PET-MAD-S 1.6+D3(BJ) (machine-learned potential) predicts that K2SBr3Cl3 in Fmm2 has an E_f of -1.20 eV/atom. hybrid DFT (HSE06) gives Sc2Se3 in P21/m a computed min. direct gap of 1.903 eV. Experiment gives Sc2Se3 (Fddd) a band gap of 2.13 eV. HISS predicts that the point defect Si_Co^{0} (site 2 of 2) in RuCo3Si8 in Fmmm (calculated in a cell of 24 atoms) has a DOS within ~0.4 eV of EF of 0.205 states/eV per atom. hybrid DFT (HSE06) gives a slab cut parallel to the (001) plane of WCr (approximately 13 Å thick, {110} in cubic notation, with titanium replacing the outermost chromium) a DOS within ~0.2 eV of EF of 0.440 states/eV per atom. hybrid DFT (HSE06) predicts that the point defect Mo_V (site 3 of 3) in HfV3In2C2 in P3m1 (substituted fraction x = 1/12) has a substitution energy of 0.65 eV. EAM (force field) predicts that Ag2Pd4Al in P1 has a polycrystalline shear wave velocity of 1.959 km/s and an elastic-constant Debye temperature TD of 263.8 K. DFT-PBEsol predicts that a slab cut parallel to the (010) plane of TiRh2 (thickness of about 8 Å, with substitution of the outermost Rh by Ir) has a DOS within ~0.2 eV of EF of 0.874 states/eV per atom. DFT (LDA) gives the Ti4SiC2As(11-20) surface in P-6m2 (film thickness 6.2 Å) an E_vac − EF of 3.44 eV.